{"formula": "TeZn", "sg": "P4₂/mnm, tetragonal", "case": "(100) surface, 14.8 Å thin film", "xc": "vdW-DF2", "electron affinity (EA) [eV]": 4.22, "experimental value": "TeZn (cubic, F-43m): electron affinity 3.5 eV"}
{"formula": "InGa6P7", "sg": "R3m", "case": "Zn substituting for Ga (site 1 of 6), 1 in 18", "xc": "r2SCAN meta-GGA", "remark": "doubtful", "computed widest band gap in the vicinity of the Fermi level [eV]": 1.271}
{"formula": "CoFe₄NiPt₂", "sg": "P4mm, tetragonal", "case": "(110) surface, 9.4 Å thin film", "xc": "MACE-MPA-0 (machine-learned potential)", "surface formation energy [J/m2]": 2.12}
{"formula": "PtTe₆V₂", "case": "freestanding sheet", "xc": "TM", "DOS near E_F (about ±0.4 eV) [states/eV per atom]": 0.507, "DOS spin polarization near E_F [%]": 40.16, "largest local magnetic moment (spin contribution) [μB]": 1.426}
{"formula": "In4N2PAs", "sg": "P3m1", "case": "Ge substituting for P, 1 in 4", "xc": "HSE06 hybrid DFT", "energy of substitution [eV]": 1.63}
{"formula": "Cl₃KMn", "sg": "P4/mbm, tetragonal", "xc": "PBEsol+DMFT", "remark": "not the ground state", "largest local d moment surviving at long times in the paramagnet [μB]": 4.859, "maximum instantaneous local moment of a d shell [μB]": 4.873}
{"formula": "CaMg₂S₃", "sg": "P3̄m1, trigonal", "xc": "revTPSS", "remark": "doubtful: it includes the strain energy of another functional's geometry", "formation energy per atom [eV/atom]": -1.77}
{"formula": "Cd₂P₄Sr₃", "sg": "C2/m, monoclinic", "case": "(010) surface, 4.3 Å thin film", "xc": "HSE06 hybrid DFT", "computed E_g (direct) [eV]": 0.851}
{"formula": "RuPdGaAl", "sg": "Pmmm", "case": "Hg substituting for Ga, 1 in 8", "xc": "rev-vdW-DF2", "DOS near E_F (about ±0.4 eV) [states/eV per atom]": 0.297}
{"formula": "In4Ga4SSe7", "sg": "P1", "case": "neutral Se interstitial, 32-atom cell, from the pure elements", "xc": "HSE06+D3(BJ)", "remark": "doubtful: it includes the strain energy of another functional's geometry", "energy of formation [eV]": 0.20}
{"formula": "Na2AcSbTe4", "sg": "P2/m", "case": "Bi substituting for Te (next to 2 Ac, 3 Na and 1 Sb), 1 in 16", "xc": "HSE06 hybrid DFT", "remark": "doubtful: the cells may differ in a second way, such as a distortion that only some of them made, so their differences needn't come from the stated change", "computed widest band gap in the vicinity of the Fermi level [eV]": 1.223}
{"formula": "ordered Hg₀.₅Mg₀.₅Te", "sg": "R3m, rhombohedral", "case": "neutral Hg on the Te site (Hg_Te) (next to 1 Hg and 3 Mg), vs. pure elements, 28 atoms/cell", "xc": "PET-OMat-S (machine-learned potential)", "energy of formation [eV]": 1.93}
{"formula": "CdPb₂SnTe₄", "sg": "P4mm, tetragonal", "case": "neutral Sn on the Pb site (Sn_Pb) (site 2 of 2), 32-atom host supercell", "xc": "mBEEF", "DOS near E_F (about ±0.4 eV) [states/eV per atom]": 0.133}
{"formula": "MnTe2", "sg": "Cmcm", "case": "neutral C interstitial, 24-atom cell", "xc": "HSE06 hybrid DFT", "DOS near E_F (about ±0.4 eV) [states/eV per atom]": 0.234, "DOS spin polarization near E_F [%]": -1.88, "net spin magnetization integrated over the cell [μB]": 0.183, "largest local magnetic moment (spin contribution) [μB]": 4.170}
{"formula": "Mg5Rh4Pd", "sg": "P4/mmm", "case": "(110) surface, 6.6 Å film", "xc": "DFT (PBEsol)", "remark": "doubtful", "DOS near E_F (about ±0.2 eV) [states/eV per atom]": 0.956}
{"formula": "C₂Mg", "sg": "P4₂/mnm, tetragonal", "xc": "DFT (PBEsol)", "computed E_g [eV]": 2.31}